DFT results

## reaction H2* → 2 H* on Ru(0001) precovered with 1.3 dmbd per nm², 1.59 nm² cell, dmbd: 2,3-dimethylbutadiene
rev-vdW-DF2 results
remark: this method missed its lab check on clean surfaces' barriers; the clean surface's cell may differ in width
ΔΔE_TS (covered − clean, each vs. gas phase): 0.03 eV

## Langmuir–Hinshelwood step MoO2Cl2* + B* → MoO2Cl* + BCl* on the (110) surface of Mo precovered with 23.2 B per nm², A = 1.12 nm²
RPBE//rev-vdW-DF2 results
remark: the barrier may be far too high, as the path may not begin at the reactant's lowest pose; it binds differently on the clean surface
ΔΔE_TS (covered − clean, each vs. gas phase): 2.36 eV

## decomposition of *CCHC to *CHC and *C on O-modified Rh(111) (O adatom coverage 13.9 nm⁻²), A = 1.01 nm²
rev-vdW-DF2 results
remark: this method missed its lab check on clean surfaces' barriers; the saddle has no imaginary mode on a rigid slab; the surface itself rearranges; the layer rearranges into a higher form than its reference, and a lower one may exist; the barrier may be too low, as DFT didn't follow the whole path
ΔΔE_TS (covered − clean, each vs. gas phase): 4.61 eV

## reaction Cu(acac)2* → Cu(CH3C(O)CHC(CH2)O)(acac)* + H* on Al-terminated θ-CuAl2(001) precovered with 15.9 Al per nm², 1.83 nm² cell, acac: acetylacetonate
RPBE//rev-vdW-DF2 results
remark: the clean surface was searched harder than the layer
ΔΔE_TS (covered − clean, each vs. gas phase): 0.28 eV

## reaction Ir(EtCp)(cod)* → Ir(cyclo[CCH2CH2CHCHCH2CH2CH])(EtCp)* + H* on Ir(111) precovered with 5.6 NH per nm², 1.61 nm² cell, cod: 1,5-cyclooctadiene
optB88-vdW//rev-vdW-DF2 results
remark: the same calculation in rev-vdW-DF2 missed its lab check on clean surfaces' barriers; the layer has a lower arrangement that the search missed; the layer rearranges into a higher form than its reference, and a lower one may exist; the search may have missed a lower arrangement of the layer; it binds differently on the clean surface
ΔΔE_TS (covered − clean, each vs. gas phase): 0.93 eV

## reaction AlH(CH3)2* → AlH(CH3)* + CH3* on Al/Ni-terminated NiAl(110) precovered with 8.5 CO per nm², A = 0.94 nm²
r2SCAN+rVV10//rev-vdW-DF2 results
remark: the same calculation in rev-vdW-DF2 missed its lab check on clean surfaces' barriers; it binds differently on the clean surface
ΔΔE_TS (covered − clean, each vs. gas phase): 1.30 eV